## Pb2HgSSe2 (Imm2, #44)
LDA results
Debye temperature derived from elastic moduli: 154.3 K

## ordered Sc0.5Al0.5N (R-3m, #166)
PBEsol results
Debye temperature derived from elastic moduli: 964.0 K

## barium silver bismuth sulfide (Ba2Ag5BiS6) (C2/m, #12)
PBEsol results
Debye temperature derived from elastic moduli: 220.2 K

## ordered Rb0.5Cs0.5ScSe2 (P-6m2, #187)
PBEsol results
Debye temperature derived from elastic moduli: 255.7 K

## In3BP2Sb2 (Cm, #8)
PET-OMAD-S (machine-learned potential) results
Debye temperature derived from elastic moduli: 236.5 K

## Nb-Pb compound Nb2Pb (I4/mmm, #139)
HSE06 results
Debye temperature derived from elastic moduli: 336.9 K

## Ti3Pt2PdCu2Al (Amm2, #38)
PBEsol results
Debye temperature derived from elastic moduli: 328.6 K

## Lu2AgC (R-3m)
PBEsol results
Debye temperature derived from elastic moduli: 249.9 K

## calcium magnesium telluride (Ca2MgTe3) (P-3m1, #164)
PBEsol results
Debye temperature derived from elastic moduli: 254.1 K

## Sn2Ge3C (P3m1)
HSE06 results
Debye temperature derived from elastic moduli: 329.5 K

## Au-Mg-Bi compound AuMgBi (R-3m, #166)
PBEsol results
Debye temperature derived from elastic moduli: 155.6 K

## BAl4As4Sb (Imm2)
PET-MAD-S 1.6+D3(BJ) (machine-learned potential) results
Debye temperature derived from elastic moduli: 381.5 K

## magnesium zinc oxide (MgZn6O7) (Imm2, #44)
PBEsol results
Debye temperature derived from elastic moduli: 406.4 K

## Ga2B4N3P3 (C222)
PET-OMAD-S (machine-learned potential) results
Debye temperature derived from elastic moduli: 737.4 K

## LiCa2PO (P4/mmm, #123)
PBEsol results
Debye temperature derived from elastic moduli: 594.6 K

## ordered MgS0.8Se0.2 (R3m, #160)
PBEsol results
Debye temperature derived from elastic moduli: 319.9 K

## Ga2Al2N3As (Cmm2, #35)
PET-OMAD-S (machine-learned potential) results
Debye temperature derived from elastic moduli: 560.4 K

## Pb3Si5 (Cm)
PBEsol results
Debye temperature derived from elastic moduli: 247.8 K

## CsRb2WO3F3 (R3)
PBEsol results
Debye temperature derived from elastic moduli: 203.7 K

## CaYPd6Au4 (Immm)
MACE-MPA-0 (machine-learned potential) results
Debye temperature derived from elastic moduli: 244.3 K

## magnesium silver indium sulfide (Mg2AgInS4) (I-42m, #121)
PBEsol results
Debye temperature derived from elastic moduli: 254.4 K

## KGdPo2 (P63/mmc, #194)
r²SCAN results
Debye temperature derived from elastic moduli: 149.7 K

## ordered Ba0.5Sr1.5MgP2 (Cm, #8)
PET-OMAD-S (machine-learned potential) results
Debye temperature derived from elastic moduli: 299.9 K

## CuAl3P2Se2 (P-4m2, #115)
PBEsol results
Debye temperature derived from elastic moduli: 379.5 K

## magnesium niobium oxide (MgNb2O6) (Amm2, #38)
PBEsol results
Debye temperature derived from elastic moduli: 295.6 K

## LaAgOS (Cmme)
PBEsol results
Debye temperature derived from elastic moduli: 248.2 K

## Sr-Au-Zn compound SrAu2Zn (R-3m, #166)
PBEsol results
Debye temperature derived from elastic moduli: 187.6 K

## Ag-Zn-Bi compound AgZnBi (C2/m, #12)
PBEsol results
Debye temperature derived from elastic moduli: 169.5 K

## ordered ZrIn0.5Al0.5 (P4/mmm, #123)
HSE06 results
Debye temperature derived from elastic moduli: 368.1 K

## ordered Cd0.5Zn0.5SnO2 (Pm, #6)
LDA results
Debye temperature derived from elastic moduli: 297.6 K

## AgAlGeS4 (I-4, #82)
PBEsol results
Debye temperature derived from elastic moduli: 270.3 K

## ordered Rb0.5Na0.25K0.25H (Cmmm, #65)
BEEF-vdW results
Debye temperature derived from elastic moduli: 218.0 K